{"compound": "Mg4ZnSTe4", "space_group": "P1", "method": "SevenNet-l3i5 (machine-learned potential)", "θ_D^el [K]": 214.3}